DFT results

At the rVV10 level, orthorhombic GeS (Pnma) shows an E_f of -0.43 eV atom⁻¹. As measured, it has a formation enthalpy of -69 kJ/mol, or -0.358 eV/atom (298 K).

At the RPBE level, rhodium-site indium (In_Rh) (site 1 of 2) in IrRh3O8 (C2/m) (1 in 6) (remark: doubtful: it includes the strain energy of another functional's geometry) shows a substitution energy of -0.62 eV.

At the GGA-PBEsol level, the (100) surface of GaNbO4 (C2/m) (11.9 Å film) shows an ionization potential (IP) of 7.72 eV.

According to optB88-vdW, the (010) surface of PtIrSi2 (Pmc21) (6.0 Å film) has an E_vac − EF of 3.75 eV.

At the SevenNet-0 (machine-learned potential) level, B2 IrAl (Pm-3m) shows a V/N of 13.8 Å3/atom.

According to GGA-PBE, carbon-site oxygen (O_C) in hexagonal WC (P-6m2) (under +0.5% of biaxial strain in the (0001) plane, 1 in 18) has a lattice constant a of 2.939 Å, a c-axis length of 2.843 Å, a mean distance between the dopant and its 6 nearest neighbours of 2.247 Å and a volume change per atom of 0.037 %.

At the PBE+D3(BJ) level, a 2D sheet of MoWS2Te2 (Cm) (2 layers) shows an E_vac − EF of 3.20 eV.

According to PBE+D3(BJ), the (110) surface of InN (F-43m) (7.1 Å film) (remark: doubtful: it includes the strain energy of another functional's geometry) has a surface formation energy of 1.60 J/m^2.

According to GGA-PBEsol, the (100) surface of NiTh (Pnma) (6.9 Å film) has a surface formation energy of 1.65 J/m^2.

According to LDA, the (110) surface of chalcopyrite CdGeAs2 (I-42d) (6.3 Å film) (remark: doubtful: it includes the strain energy of another functional's geometry) has a surface formation energy of 0.68 J/m^2.

At the SevenNet-l3i5 (machine-learned potential) level, SnGe2Se3 (P3m1) shows a V/N of 25.3 Å3/atom.

According to LDA, the (010) surface of TiSiN2O (Cc) (8.7 Å film) has a CBM depth below vacuum of 3.71 eV.